Calculated properties

Within r²SCAN+rVV10, Ga$_2$Te$_3$ (P2$_1$/c, No. 14) is found to have a theoretical bandgap of 1.13 eV. Experiment gives Ga2Te3 (sphalerite, F-43m) a band gap of 1.35 eV (298 K). Na$_3$BS$_3$ (C2/c, No. 15) was studied in HSE06 hybrid DFT, where its theoretical bandgap equals 3.64 eV. Within HSE06 hybrid DFT, HfVS4 (C2/m) is found to have a theoretical bandgap of 0.36 eV. Within HSE06 hybrid DFT, C$_{10}$H$_{18}$N$_4$O$_2$ (P2$_1$2$_1$2, No. 18) is found to have a theoretical bandgap of 5.80 eV. Within HSE06 hybrid DFT, UH2Cl2 (No. 166) is found to have a theoretical bandgap of 2.61 eV. Rb$_3$SbS$_3$ (P2$_1$3, No. 198) was studied in HSE06 hybrid DFT, where its theoretical bandgap equals 3.57 eV. RbK5H6 (C2/m) was studied in r2SCAN meta-GGA, where its theoretical bandgap equals 3.75 eV. ZnCoMnF6 (P-31c) was studied in HSE06 hybrid DFT, where its theoretical bandgap equals 4.42 eV. Within r2SCAN meta-GGA, AmPN$_3$ (C222$_1$, No. 20) is found to have a theoretical bandgap of 0.00 eV. TiY$_4$Si$_2$O$_9$F$_6$ (Cmcm, No. 63) was studied in HSE06 hybrid DFT, where its theoretical bandgap equals 4.58 eV. Within r2SCAN meta-GGA, BeP (C2/m, No. 12) is found to have a theoretical bandgap of 0.36 eV. LiTl2AgF8 (P-1) was studied in HSE06 hybrid DFT, where its theoretical bandgap equals 1.25 eV.